Simulation summary

Within rev-vdW-DF2, CH3CH2C(O)CCHCHC adsorbed on Co(0001) is found to have a d_min(C–Co), adsorbate C to surface Co of 1.83 Å, a d_min(O–Co), adsorbate O to surface Co of 2.01 Å, a longest C-C bond length in the adsorbate of 1.52 Å and a length of the C–O bond in the adsorbed state of 1.36 Å.